SmZnGe [P63/mmc] | r²SCAN | bulk resistivity at room temperature 40.0 μΩ-cm
ilmenite-type ZnGeO3 | full matrix elements in PBEsol, on HSE06's bands | mobility of holes computed using the full matrix elements 3 cm²/(V s)
Cs2Li2TiO4 [P-1] | r2SCAN with the gap of HSE06, with independent particles | extinction coefficient k of the film at 532 nm 0.00 | film RI at 532 nm 1.83
LiAsF6·3H2O [P63mc], (11-21) slab | r2SCAN+rVV10 | surface energy σ 0.27 J m-2
InSiO3 [P-31m] | PBEsol, with the gap widened to HSE06's | ε∞ (scissor-corrected to the HSE06 gap) 3.4 | static dielectric constant with the band gap corrected to the HSE06 value 7.9
DyFe2SiC [Cmcm] | r²SCAN | calculated density 7.73 g/cm^3 | energy relative to the most stable decomposition products -17 meV atom⁻¹ | electronic density of states at the Fermi level N(EF) 0.35 per eV per atom
Ho2FeAl3 [R-3m] | r2SCAN+rVV10 (remark: 4f moments left out) | magnetic moment 0.43 μB per atom
AgHg2BSe4 [I-4], (103) surface | r2SCAN+rVV10 | surface energy σ 0.38 J m-2
Fe9Ti7O24 [P1] | HSE06, on the structure from r2SCAN+U | high-frequency relative permittivity 5.77
Hf3CS3 [P21/m] | r2SCAN+rVV10 | degree of current spin polarization (negative when minority-spin dominated) 0.00 % | root-mean-square band velocity at EF 4.61 10⁵ m/s | minimum plasma frequency over all directions 1.18 eV | resistivity–mean free path product 41.9 10⁻¹⁶ Ω m² | minimum ρλ over the transport axes 18.1 10⁻¹⁶ Ω m² | resistivity × electron MFP, worst axis 160.6 10⁻¹⁶ Ω m²
CuMn2O4 [P4332] | r2SCAN+U | shear modulus μ 61 GPa | Young's modulus 162 GPa
MgZn3Se4 [I-42m] | AMSET without the carriers' screening of phonons (r2SCAN's bands fitted to HSE06's, with spin-orbit coupling) | polar optical phonon (POP) fraction of intrinsic electron scattering at 900 K 96 % | best-to-worst-axis S²σ ratio at 900 K from AMSET, at the electron concentration that maximizes the best-axis S²σ 1.0 | AMSET-calculated best-axis power factor (PF) at 900 K, maximized over electron concentration 4.6 μW/(cm K²) | σ (AMSET, ne = 10¹⁹ cm⁻³, T = 900 K) 90 S/cm | μn from AMSET at 900 K and 10¹⁹ electrons/cm³ 56 cm²/(V s)